## tetragonal Rb4SSe (P4/mmm, no. 123), -1% biaxial strain in the (001) plane
WC results
mean atomic volume: 39.4 A^3/atom

## spinel copper(II) gallate (Fd-3m, no. 227)
r2SCAN results
magnetization M: 0.14 Bohr magnetons per atom

## hexagonal Al5CuTi4 (P-6m2, no. 187)
PBEsol results
DOS within ~0.2 eV of E_F: 0.928 states/eV per atom
arithmetic mean of the Voigt and Reuss shear moduli: 51.43 GPa
aggregate Young's modulus Y (VRH): 134.1 GPa
elastic stiffness coefficient c11: 151.8 GPa
elastic stiffness coefficient c12: 96.89 GPa
elastic stiffness coefficient c13: 73.37 GPa

## tetragonal InCuTi2 (P4/mmm, no. 123)
PBEsol results
magnetization M: 0.12 Bohr magnetons per atom

## orthorhombic In3SbSeS (Cmcm, no. 63)
r2SCAN results
remark: doubtful: the cell and its end members may not have kept one structure
mixing enthalpy with respect to I4/mmm In3SbSe2 and I4/mmm In3SbS2: 0.297 meV/atom

## tetragonal InNbTiHf (P4mm, no. 99)
PBEsol results
elastic stiffness coefficient c13: 94.64 GPa
elastic stiffness coefficient c33: 145.9 GPa
elastic stiffness coefficient c44: 72.82 GPa
ν_H: 0.317
polycrystalline longitudinal sound velocity: 4.415 km/s
aggregate shear-wave velocity V_S: 2.287 km/s

## orthorhombic Al3BPAsSb2 (Amm2, no. 38)
PET-OMAD-S (machine-learned potential) results
lowest zone-centre optic mode frequency (negative when imaginary): 40.52 cm⁻¹

## rhombohedral Cd3Mg2S3Se2 (R3m, no. 160), +1.5% biaxial strain in the (0001) plane
r2SCAN results
strain energy per atom: 3.381 meV/atom
half-trace of the in-plane stress tensor (compression negative): 1.390 GPa